Calculated properties

monoclinic Ta4Co7Ag (C2/m)
functional: DFT (PBEsol)
mean Ag-site bond distance (CN = 6): 2.421 angstrom

cubic BaAg4La (F-43m), lattice fixed to that of BaMg4La
functional: DFT (PBEsol)
mean Ag-site bond distance (CN = 6): 3.156 angstrom